Calculated properties

ordered In₀.₅Ga₀.₅AlO₃ (R3, rhombohedral), silicon incorporated on the aluminum sublattice (Si_{Al}) (site 2 of 2), 1 of 8 replaced by GGA-PBEsol -> substitution energy 2.85 eV
Ni1 Si1(100) slab (Pmmn, orthorhombic), slab thickness = 10.4 Å by WC (remark: doubtful: it includes the strain energy of another functional's geometry) -> surface energy 1.72 J/m2
Ni3 Pd1 Si4 (P2₁/m, monoclinic) by PET-OMat-S (machine-learned potential) (remark: without LO-TO splitting) -> highest zone-center phonon 415 cm-1
In1 S2 Sb3 Se3 Te1, freestanding sheet by HSEsol (remark: doubtful: it includes the strain energy of another functional's geometry) -> energy of mixing from InSb3Se3Te3 and InSb3Se3S3 as such sheets 29.64 meV/atom
Cd4Se3S (Cm) by LDA -> theoretical band gap 0.31 eV
As1 B3 P2 (I4̄m2, tetragonal) by GFN1-xTB (tight binding) -> hole mass (harmonic mean over directions) 0.222 m_e
Y3SiN4Br (P-43m), Sc substituting for Y, 1 in 12 by GGA-PBE -> substitution energy 0.21 eV
Ti1 W1 (Pm3̄m, cubic), neutral titanium vacancy (V_{Ti}), W-rich limit, 32-atom supercell by GGA-PBE -> formation energy 2.13 eV